Calculated properties

[HSE06] cubic potassium vanadium nitride KVN2 (Fd-3m): calculated band gap = 1.30 eV